First-principles data

Within DFT (r2SCAN), BaSrCu5O8 [Pmmm] is found to have a net magnetic moment of 0.00 μB per atom.

the Sm-Pt-Ag compound Sm₂Pt₂Ag [P4/mbm] (element: H) was studied in DFT (r2SCAN) (remark: 4f levels left out), where its mean binding energy of H in the voids equals 0.12 eV per atom, its swelling on filling with H equals 6.2 %, its H atoms taken up per formula unit equals 2, its energy above rivals once filled with H equals 88 meV per atom and its volume that each H atom adds equals 3.5 Å³.

Within DFT (r2SCAN), the Co-Be compound CoBe₂ [Cmcm] is found to have a formation energy of -0.22 eV per atom.

the sodium chromium chloride NaCrCl₃ [Cc] was studied in r2SCAN+rVV10, where its volume equals 22.0 Å³ per atom.